Cu2CaSi (space group R-3m, rhombohedral), (10-10) facet, d_slab = 5.9 Å by SCAN+rVV10 => E_vac − E_F 3.81 eV
CuNiV2 (space group P4/mmm, tetragonal), (110) facet, d_slab = 7.0 Å by DFT-HSE06 => E_vac − E_F 4.08 eV
MoGeSi (space group P4/nmm), (100) surface, 3.4 Å film by DFT (LDA) (remark: doubtful) => E_vac − E_F 4.56 eV
Ni4Pt5Fe4 (space group I4/m, tetragonal), (101) facet, d_slab = 6.9 Å by DFT-PBEsol => E_vac − E_F 4.94 eV
Au3Pt (space group R-3m, rhombohedral), (11-20) facet, d_slab = 5.7 Å by DFT (LDA) => E_vac − E_F 5.34 eV
Sn2La2Sr (space group P4/mbm, tetragonal), (100) facet, d_slab = 9.0 Å by AM05 => E_vac − E_F 1.97 eV
Ni8Fe3 (space group C2/m, monoclinic), (110) facet, d_slab = 9.5 Å by DFT-r2SCAN => E_vac − E_F 4.25 eV
V5Ge (space group Cmmm, orthorhombic), (010) facet, d_slab = 6.1 Å by DFT-HSE06 => E_vac − E_F 4.88 eV